Formula & System & Theory & Remark & Log10 of the desorption rate constant in s⁻¹ (200 °C) & Log10 of the desorption rate constant in s⁻¹ (300 °C) & Log10 of the desorption rate constant in s⁻¹ (400 °C) \\
\hline
Cu(acac)2 adsorbed on Al-terminated θ-CuAl2(001) & acac: acetylacetonate & detailed balance with unit sticking on r2SCAN+rVV10//rev-vdW-DF2 & the same calculation in rev-vdW-DF2 missed its lab check on binding energies; the surface itself rearranges & -30.2 & -21.4 & -15.3 \\
Al(EtCp)(CH3)2 adsorbed on Al-terminated NiAl(100) & - & detailed balance with unit sticking on r2SCAN+rVV10//rev-vdW-DF2 & the same calculation in rev-vdW-DF2 missed its lab check on binding energies; an adsorbate's ring lies on the surface, and has nearly left its metal & -11.5 & -5.9 & -2.0 \\
CF2C(OH)CHC(CF3)OH adsorbed on Al/Cu-terminated η2-CuAl(001) (axes b < c < a) & - & detailed balance with unit sticking on RPBE//rev-vdW-DF2 & the same calculation in rev-vdW-DF2 missed its lab check on binding energies & 11.3 & 12.8 & 13.9 \\
Rh(C2H4)2Cp adsorbed on Rh(100) & - & detailed balance with unit sticking on rev-vdW-DF2 & this method missed its lab check on binding energies; an adsorbate's ring lies on the surface, and has nearly left its metal; some starts fell apart, so it may be short-lived & -19.1 & -12.6 & -8.1 \\